Computed values

1. WZnRa2O6 (space group Fm-3m, no. 225): r2SCAN calculated min. direct gap 3.520 eV
2. AuLaS2 (space group C2/m, no. 12): QSGW calculated min. direct gap 3.355 eV
3. NbYS4 (space group P2/c, no. 13): HSE06 calculated min. direct gap 1.756 eV
4. Sn2HfS2Se4 (space group P3m1, no. 156): rVV10 calculated min. direct gap 0.820 eV